{"formula": "Ru(0001) with its terrace covered by 1.0 Br per nm²", "case": "etch step *Ru + *Br → RuBr(g) (the Ru is an adatom, and takes Br from the terrace), 1.01 nm² cell", "xc": "RPBE//r²SCAN+rVV10", "remark": "not checked against measurements; a structure isn't fully relaxed; its electronic state is in doubt; the open-shell product is less sure", "reaction energy of the product desorption step [eV]": 4.26}
{"formula": "clean GaN(10-10) surface", "case": "etch step *Ga + *NH2 + HF(g) → *Ga-F + NH3(g) (HF turning NH2 into NH3; once the site has reacted with 2 HF), 0.99 nm² cell", "xc": "r²SCAN+rVV10", "remark": "not checked against measurements; a better way to the gas may need less", "energy required to desorb the volatile reaction product [eV]": 2.00}
{"formula": "Nb(110) with its terrace covered by 0.8 F per nm²", "case": "etch step *Nb + *F → NbF(g) (the Nb is an adatom, and takes F from the terrace), 1.23 nm² cell", "xc": "rev-vdW-DF2//r²SCAN+rVV10", "remark": "not checked against measurements; the open-shell product is less sure", "desorption energy of the gas-phase product from its most stable adsorbed configuration found [eV]": 5.33}
{"formula": "hydroxylated low-quartz SiO₂(0001) with 9.7 geminal Si-OH per nm²", "case": "etch step (*O)2Si(OH)2 + HF(g) + NH3(g) → (*O)SiF(OH)2 + *OH + NH3(g) (HF breaking the Si-O back bond, with NH3 as the proton's relay), 1.44 nm² cell", "xc": "r²SCAN+rVV10", "remark": "not checked against measurements; a better way to the gas may need less", "reaction energy of the product desorption step [eV]": 0.66}
{"formula": "Si(001)-2x1:H", "case": "reaction H* + H* → H2(g) (recombinative desorption; both atoms leave one Si atom) with both atoms from the first of two neighbouring top atoms that aren't dimerised (SiH-H and GeH-H), 2.36 nm² cell", "xc": "HSE06-D3(BJ)//r²SCAN+rVV10", "remark": "not checked against measurements; includes a rearrangement after desorption", "E_des (product) [eV]": -0.14}
{"formula": "Si₃N₄ (amorphous, surface NH₂: 4.3 nm⁻², surface NH: 4.3 nm⁻²)", "case": "etch step (*N)3Si(NH2) + HF(g) + H2O(g) → (*N)2SiF(NH2) + *NH + H2O(g) (HF breaking the Si-N back bond, with H2O as the proton's relay), at the Si that starts bonded to N at 1.73, N at 1.73, N at 1.79 and N at 1.79 Å, whose 1.79 Å bond breaks, 1.16 nm² cell", "xc": "RPBE//r²SCAN+rVV10", "remark": "not checked against measurements; a better way to the gas may need less; its edge-sharing tetrahedra may be unusually reactive; one patch of a glass that a learned potential made; one site of one small amorphous model; the surface is metastable, as it has a lower form", "energy required to desorb the volatile reaction product [eV]": 0.13}
{"formula": "unmodified (-111) face of monoclinic-phase ZrO₂", "case": "etch step *OH + *OH → *O + H2O(g) (H2O forming from OH and a neighbouring OH; once the site has reacted with 2 HBr), 1.33 nm² cell", "xc": "rev-vdW-DF2//r²SCAN+rVV10", "remark": "not checked against measurements; a better way to the gas may need less", "reaction energy of the product desorption step [eV]": 1.63}
{"formula": "bare tetragonal SrTiO3(001), TiO2-ended", "case": "etch step *OH + *OH → *O + H2O(g) (H2O forming from OH and a neighbouring OH; once the site has reacted with 2 HBr), 1.21 nm² cell", "xc": "HSE06-D3(BJ)//r²SCAN+rVV10", "remark": "not checked against measurements; a better way to the gas may need less", "reaction energy of the product desorption step [eV]": 1.24}
{"formula": "Rh(111) with 1.0 Br per nm² on its terrace", "case": "etch step *RhBr2 + *Br → RhBr3(g) (the Rh is an adatom, and takes Br from the terrace), 0.99 nm² cell", "xc": "rev-vdW-DF2//r²SCAN+rVV10", "remark": "not checked against measurements; its electronic state is in doubt; r2SCAN+rVV10's magnetism here may be an artefact; the open-shell product is less sure; the product is barely a minimum", "reaction energy of the product desorption step [eV]": 5.34}
{"formula": "Mo(110), with half a layer of O in threefold hollows (2×1)", "case": "etch step *Mo + *OH + HCl(g) → *Mo-Cl + H2O(g) (HCl turning OH into H2O; once the site has reacted with 1 HCl), 1.12 nm² cell", "xc": "RPBE//r²SCAN+rVV10", "remark": "not checked against measurements; a better way to the gas may need less", "reaction energy of the product desorption step [eV]": 0.18}
{"formula": "Pt(111) with its terrace covered by 0.9 Br per nm²", "case": "etch step *Pt + *Br → PtBr(g) (the Pt is an adatom, and takes Br from the terrace), 1.07 nm² cell", "xc": "r²SCAN+rVV10", "remark": "not checked against measurements; its electronic state is in doubt; the open-shell product is less sure", "reaction energy of the product desorption step [eV]": 4.69}
{"formula": "RuAl(110) with 1.0 Br per nm² on the terrace", "case": "etch step *AlBr + *Br → AlBr2(g) (the Al is an adatom, and takes Br from the terrace), 1.00 nm² cell", "xc": "r²SCAN+rVV10", "remark": "not checked against measurements; its electronic state is in doubt; r2SCAN+rVV10's magnetism here may be an artefact; the open-shell product is less sure", "reaction energy of the product desorption step [eV]": 3.83}
{"formula": "Ge(100)-(2×1), with one OH and one H on each dimer, and every OH on the same side of the row", "case": "reaction O-H* + SiH3(NiPr2) → O-SiH3* + HNiPr2 (first ligand exchange), 1.28 nm² cell", "xc": "r²SCAN+rVV10", "remark": "not checked against measurements; includes a rearrangement after desorption; the by-product is still bonded", "E_des (product) [eV]": -0.10}
{"formula": "α-Al₂O₃(0001), hydroxylated, 15.3 bridging OH groups/nm²", "case": "reaction O-H* + RuCp2 → O-Ru(C5H5)* + CpH (first ligand exchange), 1.37 nm² cell", "xc": "r²SCAN+rVV10", "remark": "not checked against measurements; includes a rearrangement after desorption", "E_des (product) [eV]": -0.83}
{"formula": "fluorine-covered rutile TiO₂(110) slab with 5.2 atop and 5.2 bridge-site F atoms per nm²", "case": "etch step *TiF2 + *O + HF(g) + HF(g) → *TiF2-F + *O-H + HF(g) (HF splitting its H-F bond over TiF2 and O, with a second HF as the proton's relay), at a site where one Ti atom starts bonded to O at 1.86, O at 1.90, O at 1.90, O at 2.02, F at 1.97, F at 1.97 Å, 1.15 nm² cell", "xc": "rev-vdW-DF2//r²SCAN+rVV10", "remark": "not checked against measurements; a better way to the gas may need less; sensitive to the slab's thickness; the surface is metastable, as it has a lower form", "reaction energy of the product desorption step [eV]": 0.29}
{"formula": "Si(001)-2x1:Cl", "case": "reaction P(SiH3)3(g) + Cl* → P(SiH3)2* + SiH3Cl(g) (exchange with a surface group; the two bonds swap partners) at a surface Ge atom next to Ge, 2.36 nm² cell", "xc": "ωB97M-V//r²SCAN+rVV10 with a CCSD(T) cluster correction", "remark": "not checked against measurements; includes a rearrangement after desorption", "E_des (product) [eV]": -0.16}
{"formula": "hydroxylated hexagonal La2O3(0001), with 10.0 OH per nm²", "case": "reaction O-H* + Ta(NtBu)(NEt2)3 → O-Ta(NtBu)(NEt2)2* + HNEt2 (first ligand exchange), 1.20 nm² cell", "xc": "RPBE//r²SCAN+rVV10", "remark": "not checked against measurements; includes a rearrangement after desorption", "E_des (product) [eV]": -2.07}
{"formula": "fluorinated m-HfO₂(-111) with 18.3 F/nm²", "case": "ligand transfer F* + SiHCl(CH3)2 → Cl* + SiHF(CH3)2, which hands Cl to a top Hf atom (originally bonded to 5 F and 3 O), 1.31 nm² cell", "xc": "rev-vdW-DF2//r²SCAN+rVV10", "remark": "not checked against measurements; includes a rearrangement after desorption; the ligand ends on another atom; the starting site has a lower form; the surface is metastable, as it has a lower form", "reaction energy of the product desorption step [eV]": -0.59}
{"formula": "GaAs(110), with one OH on each top Ga and one H on each top As", "case": "etch step *Ga + *AsH + HF(g) + HF(g) → *Ga-F + *AsH-H + HF(g) (HF splitting its H-F bond over Ga and AsH, with a second HF as the proton's relay), 1.35 nm² cell", "xc": "r²SCAN+rVV10", "remark": "not checked against measurements; a better way to the gas may need less; the surface is metastable, as it has a lower form", "reaction energy of the product desorption step [eV]": 0.55}
{"formula": "hydroxylated β-Ga2O3(010), with 5.8 terminal OH and 5.8 bridging OH per nm²", "case": "reaction O-H* + Sn(tBu)(NMe2)3 → O-Sn(tBu)(NMe2)2* + HNMe2 (first ligand exchange), 1.37 nm² cell", "xc": "RPBE//r²SCAN+rVV10", "remark": "not checked against measurements; includes a rearrangement after desorption; other bonds change too", "E_des (product) [eV]": -0.99}
{"formula": "Al(111) with its terrace covered by 3.6 I per nm²", "case": "etch step *AlI2 + *I → AlI3(g) (the Al is an adatom, and takes I from the terrace), 1.10 nm² cell", "xc": "RPBE//r²SCAN+rVV10", "remark": "not checked against measurements", "reaction energy of the product desorption step [eV]": 0.21}